Within HSE06, a (001)-oriented triclinic Mn2CuAs2O8 surface (P-1) (12.3 Å thin film) (remark: doubtful: it includes the strain energy of another functional's geometry) is found to have a surface energy of 0.33 J/m2.
a (010)-oriented monoclinic La6PAs5 surface (C2/m) (19.4 Å thin film) was studied in HSE06 (remark: doubtful: it includes the strain energy of another functional's geometry), where its surface energy equals 1.19 J/m2.
Within vdW-DF-cx, a (001)-oriented monoclinic MoSi2O6 surface (C2/c) (4.9 Å thin film) (remark: doubtful: it includes the strain energy of another functional's geometry) is found to have a surface energy of 2.15 J/m2.
a (110)-oriented pyrite-type lead dioxide surface (Pa-3) (5.7 Å thin film) was studied in HSE12s (remark: doubtful: it includes the strain energy of another functional's geometry), where its surface energy equals 1.21 J/m2.
a (001)-oriented tetragonal Rh2ZnIn5 surface (P4_2/m) (3.6 Å thin film) was studied in PET-OMAD-S (machine-learned potential), where its surface energy equals 1.31 J/m2.
a (110)-oriented cubic CoCuAl2 surface (Fm-3m) (6.1 Å thin film) was studied in r2SCAN+rVV10, where its surface energy equals 1.81 J/m2.
Within HSEsol, a (101) slab of tetragonal yttrium fluoroselenide (YSeF) (P4/nmm) (10.1 Å thin film) (remark: doubtful: it includes the strain energy of another functional's geometry) is found to have a surface energy of 0.90 J/m2.
Within r2SCAN, the (111) surface of Cs2UBr6 (Fm-3m) (19.1 Å film) (remark: doubtful: it includes the strain energy of another functional's geometry) is found to have a surface energy of 0.14 J/m2.
A (001) slab of monoclinic gallium vanadate (GaVO4) (C2/m) (18.6 Å thin film) was studied in HSE06, where its surface energy equals 0.27 J/m2.
a (100)-oriented tetragonal LaRuNiAs2 surface (P4/nmm) (6.4 Å thin film) was studied in BEEF-vdW (remark: doubtful: it includes the strain energy of another functional's geometry), where its surface energy equals 1.21 J/m2.
Within HSE06, a (11-20)-oriented hexagonal BaCaAs2 surface (P-6m2) (11.8 Å thin film) is found to have a surface energy of 0.78 J/m2.
a (100)-oriented tetragonal MnNi3 surface (I4/mmm) (7.0 Å thin film) was studied in PBEsol, where its surface energy equals 2.65 J/m2.
Within BEEF-vdW, the (110) surface of Ta2WMo3N4 (P4mm) (4.2 Å film) (remark: doubtful: it includes the strain energy of another functional's geometry) is found to have a surface energy of 2.00 J/m2.
Within HISS, a (110)-oriented tetragonal Ti4CO surface (I4_1md) (9.9 Å thin film) (remark: doubtful: it includes the strain energy of another functional's geometry) is found to have a surface energy of 2.92 J/m2.
a (11-20)-oriented trigonal MgAu2ZnAl surface (P3m1) (8.9 Å thin film) was studied in r2SCAN, where its surface energy equals 0.97 J/m2.
a (001)-oriented orthorhombic Ca3Mg2In2 surface (Immm) (10.5 Å thin film) was studied in PBEsol, where its surface energy equals 0.63 J/m2.
Within optPBE-vdW, the (100) surface of SrCu2As2 (P4/nmm) (4.2 Å film) (remark: doubtful: it includes the strain energy of another functional's geometry) is found to have a surface energy of 0.75 J/m2.
Within r2SCAN, a (11-20)-oriented hexagonal LaPtPdIn surface (P-6m2) (4.6 Å thin film) is found to have a surface energy of 1.04 J/m2.
Within PBEsol, the (100) surface of AuAg2In (I-4m2) (4.2 Å film) is found to have a surface energy of 0.94 J/m2.
a (010)-oriented monoclinic SrCa4O5 surface (C2/m) (5.1 Å thin film) was studied in r2SCAN+D3(BJ)-ATM, where its surface energy equals 1.87 J/m2.
a (010)-oriented monoclinic Ta2VO6 surface (C2/m) (3.7 Å thin film) was studied in CHGNet 0.3.0 (machine-learned potential), where its surface energy equals 0.60 J/m2.
a (100)-oriented orthorhombic Li4CuNCl2 surface (Immm) (7.2 Å thin film) was studied in MACE-MPA-0+D3(BJ) (machine-learned potential), where its surface energy equals 0.96 J/m2.
a (001)-oriented monoclinic CuBiO3 surface (P2_1/c) (16.7 Å thin film) was studied in PBEsol, where its surface energy equals 0.36 J/m2.
The (11-20) surface of AuSb (R-3m) (8.2 Å film) was studied in PBEsol, where its surface energy equals 0.60 J/m2.
a (010)-oriented orthorhombic In2SnMoO8 surface (Cmmm) (10.4 Å thin film) was studied in SCAN+rVV10 (remark: doubtful: it includes the strain energy of another functional's geometry), where its surface energy equals 0.58 J/m2.
Within OFR2, a (110)-oriented titanium dioxide-II surface (Pbcn) (7.0 Å thin film) (remark: doubtful: it includes the strain energy of another functional's geometry) is found to have a surface energy of 1.02 J/m2. Experimentally, TiO2 (rutile, P42/mnm) has a mean surface energy of 2.2 J/m² (anhydrous surface).
Within PBEsol, the (0001) surface of Rh3Pt (P63/mmc) (8.8 Å film) is found to have a surface energy of 2.17 J/m2.
Within EAM (force field), a (0001)-oriented hexagonal MgNi3 surface (P6_3/mmc) (8.2 Å thin film) is found to have a surface energy of 1.16 J/m2.
The (010) surface of FeRhS4 (P21/c) (8.2 Å film) was studied in PBEsol, where its surface energy equals 0.85 J/m2.
a (110)-oriented monoclinic FePdNi4 surface (C2/m) (6.4 Å thin film) was studied in PBEsol+SOC, where its surface energy equals 2.53 J/m2.
a (110)-oriented orthorhombic Zr3PtN surface (Cmcm) (6.4 Å thin film) was studied in HSE06 (remark: doubtful: it includes the strain energy of another functional's geometry), where its surface energy equals 2.08 J/m2.
Within r2SCAN+SOC, a (11-20)-oriented trigonal BaSrCu2Si2 surface (P-3m1) (8.2 Å thin film) (remark: doubtful: it includes the strain energy of another functional's geometry) is found to have a surface energy of 0.92 J/m2.